DFT (r2SCAN) predicts that LiNiSbO4 in Imma (start: r²SCAN) has a starting DFT (r2SCAN) gap for G0W0 of 1.85 eV.
r2SCAN+rVV10 gives a (101)-oriented surface of Ca2Sn2As3P in C2 an ionization potential (IP) of 4.98 eV.